Computed values

Crystal  Case  Method  Remark  ETS − EIS, with the adsorbed reactant as initial state [eV]
the reaction Rh(C2H4)(acac)* → Rh(acac)* + C2H4* on Rh(211)  acac: acetylacetonate  rev-vdW-DF2  this method missed its lab check  0.36